First-principles data

K₄GeSe₄ (P-43m, No. 215); HSEsol; net spin moment: 0.00 μ_B/atom
MnAlSiN₃ (Cc, No. 9); r2SCAN; net spin moment: 0.00 μ_B/atom
K3CuO3 (Cmcm); r2SCAN; net spin moment: 0.00 μ_B/atom
Rb2LiMoCl6 (P-3m1); r2SCAN+U+rVV10; net spin moment: 0.00 μ_B/atom
Na2Fe3O5 (P-3m1); PBE+U (remark: the magnetic order is undecided); net spin moment: 0.44 μ_B/atom
double perovskite Ca₂LuTaO₆; r2SCANh; net spin moment: 0.00 μ_B/atom
Y₃Sc₃NiTe₂ (P-62m, No. 189); PBE; net spin moment: 0.06 μ_B/atom
MnNi₉Ga₂ (P4/mmm, No. 123); r2SCAN; net spin moment: 0.61 μ_B/atom
LiMnF₃ (Pnna, No. 52); PBE; net spin moment: 0.00 μ_B/atom
Li₃Co₅O₈ (C2/m, No. 12); r2SCAN+U; net spin moment: 0.12 μ_B/atom
Fe₂CoPd (Fm-3m, No. 225); r2SCAN; net spin moment: 2.15 μ_B/atom
Fe₆CuInH₂ (Fm-3m, No. 225); r2SCAN; net spin moment: 1.52 μ_B/atom
Mn₂AlSbO₆ (R3, No. 146); r2SCAN+U; net spin moment: 0.00 μ_B/atom
Na2Ta3Cl9 (C2/m); r2SCAN+rVV10; net spin moment: 0.00 μ_B/atom
CsNbMo₂S₆ (Amm2, No. 38); r2SCAN+rVV10; net spin moment: 0.00 μ_B/atom
sodium perrhenate (NaReO₄) (I-4, No. 82); optB86b-vdW; net spin moment: 0.00 μ_B/atom